According to transition-state theory on PBEsol with r2SCAN+rVV10's prefactor, an individual Al ad-atom on Al(111) whose topmost layer has one in four atoms replaced by Au (remark: not checked against measurements; the added element's arrangement is assumed; the prefactor is assumed, and may be tenfold off) has an adatom-surface atom exchange rate per path at 25 °C of 150000 s⁻¹, an adatom-surface atom exchange rate per path at 100 °C of 4.9e+06 s⁻¹, an adatom-surface atom exchange rate per path at 250 °C of 2.6e+08 s⁻¹ and an adatom-surface atom exchange rate per path at 400 °C of 2.3e+09 s⁻¹.
At the transition-state theory on RPBE with PBEsol's prefactor level, the W monomer on Cu(111) with a quarter of the first-layer atoms replaced by Cr (remark: not checked against measurements; functionals disagree on its spin; the added element's arrangement is assumed; the prefactor is assumed, and may be tenfold off) shows an adatom-surface atom exchange rate per path at 25 °C of 4.7e-08 s⁻¹, an adatom-surface atom exchange rate per path at 100 °C of 0.00040 s⁻¹, an adatom-surface atom exchange rate per path at 250 °C of 12 s⁻¹ and an adatom-surface atom exchange rate per path at 400 °C of 3600 s⁻¹.
At the transition-state theory on RPBE with PBEsol's prefactor level, one Al adatom on strained Pt(111) (εxx = εyy = +3%) (remark: not checked against measurements; the prefactor is assumed, and may be tenfold off) shows an adatom-surface atom exchange rate per path at 25 °C of 8.2e+06 s⁻¹, an adatom-surface atom exchange rate per path at 100 °C of 1.2e+08 s⁻¹, an adatom-surface atom exchange rate per path at 250 °C of 2.6e+09 s⁻¹ and an adatom-surface atom exchange rate per path at 400 °C of 1.4e+10 s⁻¹.
At the transition-state theory on PBEsol with r2SCAN+rVV10's prefactor level, a single germanium atom on the (100) face of tungsten (remark: the same calculation in r2SCAN+rVV10 missed its lab check on barriers; the prefactor is assumed, and may be tenfold off) shows an adatom-surface atom exchange rate per path at 25 °C of 1.5e-22 s⁻¹, an adatom-surface atom exchange rate per path at 100 °C of 1.3e-15 s⁻¹, an adatom-surface atom exchange rate per path at 250 °C of 1.1e-07 s⁻¹ and an adatom-surface atom exchange rate per path at 400 °C of 0.0027 s⁻¹.
At the transition-state theory on RPBE with PBEsol's prefactor level, a single Zr adatom on Rh(110) (remark: the same calculation in r2SCAN+rVV10 missed its lab check on barriers; the adatom is metastable, as it's lower once it enters or rearranges the surface; the prefactor is assumed, and may be tenfold off) shows an adatom-surface atom exchange rate per path at 25 °C of 1.9e+06 s⁻¹, an adatom-surface atom exchange rate per path at 100 °C of 2.9e+07 s⁻¹, an adatom-surface atom exchange rate per path at 250 °C of 6.4e+08 s⁻¹ and an adatom-surface atom exchange rate per path at 400 °C of 3.6e+09 s⁻¹.